Calculated properties

- CaN<sub>4</sub>SrTi<sub>2</sub> in P4mm: PET-OMat-S (machine-learned potential) (remark: without LO-TO splitting) top zone-centre optical mode 814 cm-1